Q: What does r2SCAN give for orthorhombic Zr2Sn [Pnma]?
A: The crystallographic density Dx is 7.46 g cm⁻³, the energy above the lowest-energy combination of other phases is 35 meV per atom, the cohesive energy (E_coh) is 5.41 eV per atom and the total DOS at the Fermi energy is 0.78 per eV per atom.

Task: estimate the r2SCAN result for monoclinic Lu2(CN2)3 [C2/m].
Answer: crystallographic density Dx 4.64 g cm⁻³, energy above the lowest-energy combination of other phases 8 meV per atom and cohesive energy (E_coh) 6.38 eV per atom

Task: estimate the r2SCAN result for antiperovskite La3SnN.
Answer: crystallographic density Dx 6.84 g cm⁻³, energy above the lowest-energy combination of other phases -39 meV per atom, cohesive energy (E_coh) 5.11 eV per atom and total DOS at the Fermi energy 0.63 per eV per atom

Task: estimate the r2SCAN result for tetragonal CaPrPd6 [P4/mmm].
Answer: crystallographic density Dx 9.58 g cm⁻³, energy above the lowest-energy combination of other phases 34 meV per atom and total DOS at the Fermi energy 0.47 per eV per atom

Q: What does r2SCAN give for monoclinic Sr4RhSn2O10 [P2_1/c]?
A: The crystallographic density Dx is 6.12 g cm⁻³, the energy above the lowest-energy combination of other phases is 26 meV per atom and the cohesive energy (E_coh) is 5.14 eV per atom.

Task: estimate the r2SCAN+rVV10 result for tetragonal RaNiC2 [I-4m2] (spin polarisation off).
Answer: crystallographic density Dx 5.86 g cm⁻³ and cohesive energy (E_coh) 5.51 eV per atom

Q: What does r2SCAN+rVV10 give for monoclinic Na21Sr2O(CN2)11(NH2) [Cm]?
A: The crystallographic density Dx is 2.42 g cm⁻³, the energy above the lowest-energy combination of other phases is 35 meV per atom and the cohesive energy (E_coh) is 4.51 eV per atom.

Q: What does r2SCAN+rVV10 give for tetragonal NbW2Mo2As4 [P4/m]?
A: The crystallographic density Dx is 10.28 g cm⁻³, the energy above the lowest-energy combination of other phases is 64 meV per atom, the cohesive energy (E_coh) is 5.61 eV per atom and the total DOS at the Fermi energy is 0.29 per eV per atom.

Q: What does r2SCAN give for orthorhombic TiO2 [Cmcm]?
A: The crystallographic density Dx is 3.40 g cm⁻³ and the cohesive energy (E_coh) is 6.69 eV per atom.
In experiments on TiO2 (phase not stated), the density is 4 g/cm³. In experiments on TiO2 (rutile, P42/mnm), the cohesive energy is 6.6 eV per atom.

Q: What does r2SCAN+rVV10 give for Rb22Zn5As10O [P-1]?
A: The crystallographic density Dx is 3.35 g cm⁻³, the energy above the lowest-energy combination of other phases is 25 meV per atom and the cohesive energy (E_coh) is 2.16 eV per atom.

Task: estimate the r2SCAN result for trigonal Ni3Cu7Ge2 [P-3m1].
Answer: crystallographic density Dx 9.09 g cm⁻³, cohesive energy (E_coh) 4.10 eV per atom and total DOS at the Fermi energy 0.429 per eV per atom

Q: What does r2SCAN+rVV10 give for orthorhombic SrSnO2 [Pmmn]?
A: The crystallographic density Dx is 4.82 g cm⁻³, the energy above the lowest-energy combination of other phases is 187 meV per atom and the cohesive energy (E_coh) is 4.97 eV per atom.